Calculated properties

| Formula | Space group | Method | ΔEf [eV/atom] |
|---|---|---|---|
| Na₃CrPu₂Te₆ | C2/m, #12 | r2SCAN+rVV10 | -1.1 |